Compound & Case & Method & Remark & Mo-H bond length in the transition state (breaking bond) [angstrom] & Imaginary frequency of the transition state (magnitude, rigid slab) [1/cm] & net adsorbate charge at the transition state from Bader analysis [e] & ZPE correction to E$_{a}$,fwd [eV] \\
\hline
reaction MoH2Cp2* → MoHCp2* + H* on Si-terminated tetragonal MoSi2(112) precovered with 6.1 Cl per nm² & periodic surface cell of 1.65 square nanometres & rev-vdW-DF2 & the surface itself rearranges; the layer rearranges into a higher form than its reference, and a lower one may exist; the search may have missed a lower arrangement of the layer; may include a further rebuilding of the surface; getting through the layer probably has a higher barrier & 2.21 & 633 & 0.39 & -0.08 \\